Calculated properties

| crystal | case | functional | product Si-H bond length (new bond) [Å] |
|---|---|---|---|
| (111)-oriented silicon in which every top surface atom carries one H atom | etch step (*Si)GeBr3 + HCl(g) → *SiH + GeBr3Cl(g) (HCl breaking the last Ge-Si back bond), 1.15 nm² surface cell | r2SCAN+rVV10 | 1.50 |